Calculated properties

Within ωB97M-V//ωB97X-D3(BJ), electron-impact cracking of NbCl5(C2H4) gas to NbCl4(C2H4)⁺ + Cl + 2e⁻ (remark: not checked against measurements) is found to have a thermodynamic threshold (T = 0 K) of 10.46 eV.